Calculations on the (100) surface of BaNiSi in P4/nmm (6.0 Å film) with r2SCAN yield a surface formation energy of 0.81 J/m2.